{"compound": "alpha-Al2O3", "space_group": "R-3c", "system": "Si on Al's site next to Zr on Al's site, charge +1, spin 1/2, about C1 symmetry", "method": "PBEsol on HSE06 geometries", "remark": "this charge is never the stable one", "summed spin population Σρ(Al) [electrons]": 0.06, "summed spin population Σρ(O) [electrons]": 0.29, "summed spin population Σρ(Si) [electrons]": 0.01, "summed spin population Σρ(Zr) [electrons]": 0.64}
{"compound": "wurtzite AlN", "space_group": "P63mc", "system": "Ir on Al's site, charge +1, spin 1/2, about C1 symmetry", "method": "DD-PBE0 on HSE06 geometries", "summed spin population Σρ(Al) [electrons]": 0.07, "summed spin population Σρ(Ir) [electrons]": 0.57, "summed spin population Σρ(N) [electrons]": 0.36}